Computed values

Sc₄MgCu₅ (P4/mmm) | r²SCAN | Sc-3d N(E_F) per eV per Sc atom: 0.85 | Cu-3d N(E_F) per eV per Cu atom: 0.10
CeRhSiH (P4/nmm) | HSE | largest unsigned sphere-projected magnetic moment among cerium sites: 0.94 μ_B
Li₂Cr₃PaN₆ (C2/m) | r²SCAN | nearest-neighbour Cr–N distance: 1.96 Å | nearest-neighbour Li–N distance: 2.19 Å | nearest-neighbour Pa–N distance: 2.20 Å
Y₂PtIn₃ (Pmm2) | r²SCAN | density of states at the Fermi level: 0.50 per eV per atom